First-principles data

| Formula | System | Functional | Remark | Result |
|---|---|---|---|---|
| α-quartz SiO2(0001) with 9.7 geminal silanols per nm² | etch step (*O)Si(OH)3 + H2O(g) + H2O(g) → *OH + H2O(g) + Si(OH)4(g) (H2O breaking the last Si-O back bond, with a second H2O as the proton's relay; once the site has reacted with 1 H2O), 1.44 nm² cell | r2SCAN+rVV10 | - | highest occupied energy level of the slab relative to vacuum after the reaction step and removal of any gaseous product -8.03 eV; E$_{LUMO}$ − E$_{vac}$ of the slab (after the step, any gaseous product desorbed) -1.93 eV; outward surface dipole change per cell from before to after the step, with any gas-phase product removed -0.17 e Å |
| Cl-terminated Si(001)-2×1 (except at the reaction site) | reaction In(CH3)3(g) → In(CH3)2* + CH3* (dissociative adsorption) at the two atoms of one dimer (bare Si and bare Si), 2.36 nm² cell | r2SCAN+rVV10 | its k-points omit Γ, so the gap may be too wide | slab HOMO energy vs. vacuum before reaction -6.06 eV; lowest unoccupied energy level of the starting slab with respect to vacuum -4.90 eV |
| β-Si$_3$N$_4$(0001) (NH$_2$: 6.0/nm², NH: 6.0/nm²) | reaction N-H* + AlMe2(OiPr) → N-AlMe2* + iPrOH (first ligand exchange), 1.50 nm² cell | r2SCAN+rVV10 | - | slab HOMO energy vs. vacuum after reaction (any gas-phase product removed) -4.43 eV; vacuum-referenced LUMO level of the slab after the step and desorption of any gaseous product -0.80 eV; Δμ$_z$ per cell (z outward, surface after the step minus surface before, any gaseous product removed) -0.15 e Å |
| (100)-oriented Si$_{0.5}$Ge$_{0.5}$ with a 2×1 surface whose dimer atoms each carry one Cl | etch step (*Ge)(*Si)(*SiCl)GeCl + HCl(g) → (*Ge)(*Si)GeCl2 + *SiHCl (HCl breaking the Ge-Si dimer bond), at the Ge that starts bonded to Cl at 2.16, Si at 2.41, Si at 2.47 and Ge at 2.44 Å, whose 2.47 Å bond breaks, 1.22 nm² cell | r2SCAN+rVV10 | its k-points omit Γ, so the gap may be too wide; one random arrangement of the alloy | slab HOMO energy vs. vacuum before the reaction step -6.30 eV; pre-reaction lowest unoccupied energy level of the slab with respect to vacuum -4.82 eV |